Calculated properties

Crystal & Symmetry & Method & Remark & Intrinsic charge-carrier density (n_i, 300 K) [per cm³] & Intrinsic charge-carrier density (n_i, 600 K) [per cm³] & Intrinsic charge-carrier density (n_i, 900 K) [per cm³] \\
\hline
AlGaSbAs & R3m & r²SCAN + SOC & The undoped crystal's own electrons and holes change the coefficient by 10 μV/K or more up to 10¹⁹ per cm³ at 300 K, up to 10¹⁹ at 600 K and up to 10²⁰ at 900 K, and the second set's often at heavier doping and lower temperature too. Those values, of which some even have their sign reversed, hang on the gap, and on giving electrons and holes the same relaxation time. r2SCAN usually makes a gap too narrow. HSE06 gives these bands a gap of 0.04 eV & 2.9e+18 & 9.1e+18 & 1.8e+19 \\
Ni3MgB2 & P6_422 & r²SCAN + SOC & The undoped crystal's own electrons and holes change the coefficient by 10 μV/K or more up to 10²¹ per cm³ at 300 K, up to 10²¹ at 600 K and up to 10²¹ at 900 K, and the second set's often at heavier doping and lower temperature too. Those values hang on the overlap, and on giving electrons and holes the same relaxation time. r2SCAN can close a real gap & 9e+20 & 1.2e+21 & 1.7e+21 \\